Calculated properties

Calculations on monoclinic AlB7N8 (Cm) (at a pressure of 4 GPa) with HSE06@PBE yield a calculated smallest valence-to-conduction band gap at the same k-point of 3.643 eV.
With PW91, we obtain for tetragonal Pt2CuIn (P4/mmm) (-1% uniaxial deformation along [100]) a density of states within about 0.2 eV of the Fermi energy of 0.273 states/eV per atom.
Calculations on hexagonal SnGe3 (P-6m2) (+1% (0001) biaxial strain) with r²SCAN yield a strain along the (0001) plane normal of -0.423 %.
With r²SCAN, we obtain for Li4CoZnIn2 (R3m) (+0.8% biaxial strain in the (10-10) plane) a calculated bandgap of 0.00 eV.
Calculations on Na4IrO4 (I4/m) with SevenNet-0 (machine-learned potential) yield an average volume per atom of 14.2 Å^3/atom.
With PBE, we obtain for trigonal MgCdZn2O4 (P3m1) (+1% (11-20) biaxial strain) a me* of 0.18 m_e.
With PBE0@PBE, we obtain for tetragonal Ga2AlPAs2 (I-4m2) (+1.5% uniaxial deformation along [100]) a calculated smallest valence-to-conduction band gap at the same k-point of 2.628 eV.
Calculations on trigonal Au4V2O7 (P-3m1) with WC (remark: doubtful) yield a density of states within about 0.4 eV of the Fermi energy of 0.344 states/eV per atom.
Calculations on Sr3InNbO7 (I4mm) with PBE (remark: doubtful: it includes the strain energy of another functional's geometry) yield a formation energy from the elements of -2.62 eV atom⁻¹.
With r²SCAN+D3(BJ), we obtain for trigonal Ti4S2Se3Te3 (P3m1) an average volume per atom of 23.1 Å^3/atom.
Calculations on an isolated sheet of TiSnSSe3 (uniaxially strained by -2% along a shortest lattice vector) with PBE (remark: without LO-TO splitting) yield a highest optical phonon frequency at Γ of 343 cm^-1.
Calculations on InAl2As3 (Cm) with MACE-MPA-0 (machine-learned potential) (remark: without LO-TO splitting) yield a highest optical phonon frequency at Γ of 344 cm^-1.
With SCAN, we obtain for orthorhombic PdNiSn2 (Pmn21) a density of states within about 0.2 eV of the Fermi energy of 0.247 states/eV per atom.
With PBEsol, we obtain for cubic BaCaFeH6 (F-43m) a lowest Γ-point phonon frequency excluding acoustic modes (imaginary reported as negative) of 134.6 cm^-1.
With PBE, we obtain for monoclinic SnGe3O8 (C2/m) (+1% (001) biaxial strain) a longest O–X distance (X = first-shell neighbor) of 2.081 Å and a strain along the (001) plane normal of -1.110 %.
Calculations on Mn2FePtNi4 (Pmm2) with PBEsol yield a unit-cell parameter a of 3.577 Å, a unit-cell edge length b of 3.581 Å, a c lattice constant of 7.175 Å, a mass density of 10.76 g cm⁻³ and an average nearest-neighbor distance ⟨dNN⟩ of 2.493 Å.
With LAK, we obtain for dolomite-type SrB2SnO6 (R-3) a formation energy from the elements of -2.71 eV atom⁻¹.
Calculations on marcasite-type ruthenium diphosphide (Pnnm) (+3% strain along [100], no Poisson relaxation) with LDA (remark: without LO-TO splitting) yield a highest optical phonon frequency at Γ of 495 cm^-1.
With PBEsol, we obtain for tetragonal Li2Cd5 (P4/mbm) (keeping the Li2Sn5 lattice) a calculated bandgap of 0.00 eV.
With optB86b-vdW+U, we obtain for rhombohedral Mg2ZrTiO6 (R3) a calculated smallest valence-to-conduction band gap at the same k-point of 3.723 eV.
With PBEsol, we obtain for rhombohedral In2SbBi (R3m) (+1.6% (0001) biaxial strain) an average volume per atom of 37.0 Å^3/atom.
Calculations on La2RuFeSi2 (P-4m2) with PBEsol yield a mass density of 6.793 g cm⁻³, an average nearest-neighbor distance ⟨dNN⟩ of 2.590 Å, a unit-cell parameter a of 4.135 Å, a c lattice constant of 7.019 Å and a mean distance between the lanthanum site and the 10 closest atoms of 3.159 Å.
Calculations on orthorhombic SnGeSi2O8 (Immm) (at a pressure of 6 GPa) with PET-OMAD-S (machine-learned potential) yield an average volume per atom of 9.1 Å^3/atom.
Calculations on ZnNi2O4 (Fd-3m) (+1.2% biaxial strain in the (111) plane) with MACE-MPA-0 (machine-learned potential) yield a strain energy Es of 2.661 meV atom⁻¹ and a ⟨σ∥⟩ (tension positive) of 3.466 GPa.